Calculated properties

compound & case & functional & remark & atoms-in-molecules (AIM) charge of the reacting Ru atom at the transition state [e] & atoms-in-molecules (AIM) charge of the reacting C atom at the transition state [e] & atoms-in-molecules (AIM) charge of the reacting H atom at the transition state [e] \\
\hline
bare Ru(0001) & reaction HfCpCl3 → C5H4Cl3Hf* + H* (by C-H scission; HfCpCl3 = trichloro(cyclopentadienyl)hafnium) at a full inhibitor layer of acetylacetone (enol) (bound by Hacac → C5H7O2* + ½ H2; 2.5 per nm²), 1.57 nm² cell & r2SCAN+rVV10 & the inhibitors move aside, over an unknown barrier & 0.10 & -0.29 & -0.03 \\